## orthorhombic strontium hafnate [Pnma], (101) surface plane
r2SCAN+rVV10 results
surface energy γ: 1.5 J m-2